Computed values

monoclinic hafnium oxide, niobium on the hafnium site adjacent to silicon on the hafnium site (Nb(Hf)–Si(Hf)), total magnetic moment 1 μB for q = +2 and 0 μB for q = +1 / DFT-r2SCAN (remark: the same atoms are lower as another defect; one charge would lose its carrier to a band; the host also self-traps holes; such energies were too low in their lab check) / vertical optical transition energy for hole ionization at q = +2: 1.09 eV
diamond-cubic germanium (Fd-3m, #227), substitutional arsenic adjacent to substitutional phosphorus (As(Ge)–P(Ge)), spin magnetic moments of 1 and 0 μB in charge states +1 and 0, respectively, metastable in charge state 0 / DFT-r2SCAN (remark: the pair isn't bound at some charges; such energies were too low in their lab check) / vertical photoionization energy for electron emission from charge state 0: 0.32 eV / vertical emission energy for radiative hole capture at charge state 0: 0.13 eV
monoclinic zirconia, oxygen self-interstitial (O(i)), total magnetic moment 0 μB for q = +2 and 1 μB for q = +1 / HISS (remark: a lower electronic state was found; one charge is never the lowest (negative U); the host also self-traps holes; such values missed their lab check) / vertical optical transition energy for hole ionization at q = +2: 5.93 eV
cubic yttrium oxide (Ia-3, #206), silicon on the yttrium site (Si(Y)), at the Y site with 6 O neighbors (average distance 2.28 Å), spin moment 1 μB in the 0 charge state and 0 μB in the -1 charge state, with the -1 charge state in a metastable structure / DD-r2SCAN (remark: one charge is never the lowest (negative U); a lower electronic state was found; such values missed their lab check) / vertical photoionization energy for electron emission from charge state -1: 1.35 eV
quartz (silica) (P3221, #154), zirconium on the silicon site adjacent to a hydrogen interstitial (Zr(Si)–H(i)), spin magnetic moments of 1 and 0 μB in charge states 0 and -1, respectively, metastable in charge state -1 / HISS (remark: one charge is never the lowest (negative U); such values missed their lab check) / vertical photoionization energy for electron emission from charge state -1: 5.87 eV / vertical emission energy for radiative hole capture at charge state -1: 3.10 eV
beta-silicon nitride, carbon on the nitrogen site adjacent to a nitrogen monovacancy (C(N)–V(N)), first N site 3-coordinate by Si, mean 1.74 Å, second N site 3-coordinate by Si, mean 1.74 Å, spin-only moments 0 μB (charge -2) and 1 μB (charge -3) / DD-r2SCAN (remark: the pair isn't bound at some charges; such values missed their lab check) / vertical photoionization energy for electron emission from charge state -3: 1.76 eV / vertical emission energy for radiative hole capture at charge state -3: 5.19 eV
wurtzite aluminum nitride (P63mc, #186), tantalum on the aluminum site (Ta(Al)), total magnetic moment 2 μB for q = 0 and 3 μB for q = -1 / DFT-r2SCAN (remark: such energies were too low in their lab check) / vertical photoionization energy for electron emission from charge state -1: 1.44 eV / vertical emission energy for radiative hole capture at charge state -1: 3.46 eV
hexagonal boron nitride, carbon on the boron site (C(B)), total magnetic moment 1 μB for q = 0 and 0 μB for q = -1 / HISS (remark: such values missed their lab check) / vertical photoionization energy for electron emission from charge state -1: 1.26 eV / vertical emission energy for radiative hole capture at charge state -1: 5.00 eV
diamond cubic Si (Fd-3m), Zn on Si's site next to interstitial O, net spin 1 μB at charge -1 and 0 μB at charge -2 / DFT-r2SCAN (remark: the pair isn't bound at some charges; such energies were too low in their lab check) / vertical photoionization energy for electron emission from charge state -2: 0.31 eV / vertical emission energy for radiative hole capture at charge state -2: 0.46 eV
4H-silicon carbide, carbon-on-silicon antisite adjacent to phosphorus on the silicon site (C(Si)–P(Si)), both defects at cubic (k) sites of the Si sublattice, net magnetic moment 1 μB when the charge is 0 and 0 μB when it is -1 / DFT-HSE06 (remark: one charge is never the lowest (negative U); such energies were too low in their lab check) / vertical photoionization energy for electron emission from charge state -1: 1.01 eV / vertical emission energy for radiative hole capture at charge state -1: 2.13 eV
beta-gallium oxide, aluminum on the gallium site adjacent to an oxygen monovacancy (Al(Ga)–V(O)), mean bond lengths 2.00 Å to the 6 O neighbours of the Ga site and 2.01 Å to the 4 Ga neighbours of the O site, net magnetization 0 μB at charge +2 and 1 μB at charge +1, metastable configuration of charge +1 / DD-r2SCAN (remark: one charge is never the lowest (negative U); it has rearranged away from the named sites; the pair isn't bound at some charges; such values missed their lab check) / vertical photoionization energy for electron emission from charge state +1: 2.10 eV
zinc-blende GaAs (F-43m), Be on Ga's site next to a vacancy of As, net spin 1 μB at charge -1 and 0 μB at charge -2 / DD-r2SCAN (remark: one charge is never the lowest (negative U); the pair isn't bound at some charges; such values missed their lab check) / vertical photoionization energy for electron emission from charge state -2: 0.66 eV / vertical emission energy for radiative hole capture at charge state -2: 0.69 eV
hexagonal lanthanum oxide, cobalt on the lanthanum site (Co(La)), spin magnetic moments of 3 and 2 μB in charge states -1 and -2, respectively, metastable in charge state -2 / DFT-r2SCAN (remark: it has rearranged away from the named sites; such energies were too low in their lab check) / vertical photoionization energy for electron emission from charge state -2: 2.48 eV
wurtzite zinc oxide, nitrogen on the oxygen site adjacent to a zinc monovacancy (N(O)–V(Zn)), spin magnetic moments of 2 and 1 μB in charge states +1 and 0, respectively, metastable in charge state +1 / DFT-HSE06 (remark: one charge is never the lowest (negative U); such energies were too low in their lab check) / vertical photoionization energy for electron emission from charge state 0: 1.95 eV / vertical emission energy for radiative hole capture at charge state 0: 0.60 eV
InGaZnO4 (IGZO) (P2/m, #10), nitrogen on the oxygen site adjacent to a zinc-on-gallium antisite (N(O)–Zn(Ga)), cation-ordered structure, O site coordinated by 2 Ga + 2 Zn, average distance 1.99 Å, total magnetic moment 2 μB for q = +2 and 1 μB for q = +1, metastable configuration for q = +1 / HISS (remark: one charge is never the lowest (negative U); such values missed their lab check) / vertical photoionization energy for electron emission from charge state +1: 3.10 eV / vertical emission energy for radiative hole capture at charge state +1: 0.94 eV / vertical optical transition energy for hole ionization at q = +2: 4.04 eV
rutile SnO2 (P42/mnm), C on O's site, net spin 0 μB at charge +4 and 1 μB at charge +3, in a metastable form at charge +3 / DD-r2SCAN (remark: it has rearranged away from the named sites; one charge is never the lowest (negative U); the same atoms are lower as another defect; an unsure charge correction; such values missed their lab check) / vertical photoionization energy for electron emission from charge state +3: 2.15 eV / vertical emission energy for radiative hole capture at charge state +3: 1.84 eV
MgO (Fm-3m), Hf on Mg's site, net spin 1 μB at charge +1 and 2 μB at charge 0 / DD-r2SCAN (remark: such values missed their lab check) / vertical photoionization energy for electron emission from charge state 0: 2.42 eV / vertical emission energy for radiative hole capture at charge state 0: 6.20 eV
tetragonal strontium titanate, silver on the titanium site (Ag(Ti)), total magnetic moment 1 μB for q = -2 and 0 μB for q = -3 / DFT-r2SCAN (remark: depends on the cell's size; may include a distortion of the host itself; such energies were too low in their lab check) / vertical photoionization energy for electron emission from charge state -3: 1.49 eV / vertical emission energy for radiative hole capture at charge state -3: 0.82 eV
bixbyite indium oxide, selenium on the oxygen site (Se(O)), total magnetic moment 0 μB for q = +2 and 1 μB for q = +1 / HISS (remark: one charge is never the lowest (negative U); such values missed their lab check) / vertical photoionization energy for electron emission from charge state +1: 3.10 eV
zircon (ZrSiO4), phosphorus on the silicon site (P(Si)), spin magnetic moments of 1 and 0 μB in charge states -2 and -3, respectively, metastable in charge state -2 / DFT-HSE06 (remark: it has rearranged away from the named sites; one charge is never the lowest (negative U); such energies were too low in their lab check) / vertical photoionization energy for electron emission from charge state -3: 2.92 eV / vertical emission energy for radiative hole capture at charge state -3: 3.54 eV
HfZrO4 (Pc), Ta on Hf's site next to interstitial H, net spin 1 μB at charge -1 and 0 μB at charge -2, in a metastable form at charge -2 / HISS (remark: a lower electronic state was found; such values missed their lab check) / vertical photoionization energy for electron emission from charge state -2: 1.85 eV
wurtzite gallium nitride (P63mc, #186), sulfur on the nitrogen site adjacent to a hydrogen interstitial (S(N)–H(i)), total magnetic moment 0 μB for q = +2 and 1 μB for q = +1 / DFT-HSE06 (remark: one charge is never the lowest (negative U); the pair isn't bound at some charges; such energies were too low in their lab check) / vertical photoionization energy for electron emission from charge state +1: 1.18 eV / vertical emission energy for radiative hole capture at charge state +1: 2.03 eV
rutile (titanium dioxide), magnesium on the titanium site (Mg(Ti)), spin magnetic moments of 0 and 1 μB in charge states 0 and -1, respectively, metastable in charge state -1 / HISS (remark: the same atoms are lower as another defect; one charge is never the lowest (negative U); depends on the cell's size; such values missed their lab check) / vertical photoionization energy for electron emission from charge state -1: 2.04 eV
corundum (alumina), silicon on the aluminum site adjacent to a hydrogen interstitial (Si(Al)–H(i)), spin magnetic moments of 1 and 0 μB in charge states -1 and -2, respectively, metastable in charge state -2 / DFT-r2SCAN (remark: such energies were too low in their lab check) / vertical photoionization energy for electron emission from charge state -2: 2.33 eV / vertical emission energy for radiative hole capture at charge state -2: 4.82 eV